Computed values

PBEsol+D3 predicts that the (111) surface plane of fluorite-type AuGa2 (3.5 Å film) (remark: doubtful: it includes the strain energy of another functional's geometry) has a surface energy σ of 1.0 J/m^2. CHGNet 0.3.0 (machine-learned potential) predicts that the (110) surface plane of Li2PdIn (F-43m) (4.5 Å film) has a surface energy σ of 0.4 J/m^2.